Formula, Symmetry, Method, Remark, net magnetization [μ_B/atom]
Ag2CdSiTe4, #7, HSE06+D3, -, 0.0
Pb4Bi3, #176, r2SCAN+rVV10, -, 0.0
ordered Cs0.5Li0.5GaSCl2, #1, HSEsol, -, 0.0
ZrTa5C5, #12, DFT (r2SCAN), -, 0.0
Li10Ca9La6Mg4Au16Te15, #123, DFT (r2SCAN), -, 0.0
Sc3ZnN, Pm-3m, DFT (PBEsol), -, 0.0
Sr2Cu3Zn8Al6, R-3m, DFT (PBEsol), -, 0.0
CuBeSi3As5, #1, DFT (r2SCAN), -, 0.0
lutetium orthoaluminate (LuAlO3), #185, DFT (r2SCAN), -, 0.0
cadmium polonide (CdPo), #216, r2SCAN+rVV10, -, 0.0
CuAu2TaTe4, #86, DFT (r2SCAN), -, 0.0
Ca5Ti4O13, Cmc21, DFT (r2SCAN), -, 0.0
Mg10Ni9O21, #165, r2SCAN+U, the magnetic order is undecided, 0.2
Ti3Ag3C2, R-3m, DFT (r2SCAN), -, 0.0
CsRb2Fe8Te8, #71, DFT (r2SCAN), -, 0.0
Sc3ON2, #71, DFT (r2SCAN), -, 0.0
AgAuHg, #40, r2SCAN+rVV10, -, 0.0
LiBiTe2O8, #15, DFT (r2SCAN), -, 0.0
NaTh2Si6N11, #100, DFT (r2SCAN), -, 0.0
GeSb4As3, #160, DFT (r2SCAN), -, 0.0
LiAsP2S6, #146, DFT (r2SCAN), -, 0.0
Fe2CoRh, P4/mmm, DFT (r2SCAN), -, 2.3
Sc2Os3Ge, R-3m, DFT (r2SCAN), the magnetic order is undecided, 0.2
Mn3TaO8, #12, hybrid DFT (HSE06), -, 0.0